At the DFT (r2SCAN) level, Hf3CO4 in R-3m shows a density of 11.19 g/cm³, an energy above competing phases of 150 meV/atom and a cohesive energy of 7.73 eV/atom.
At the DFT (r2SCAN) level, the (103) face of TiAg$_{2}$Au in P4/nmm, no. 129 shows a work function of 4.01 eV.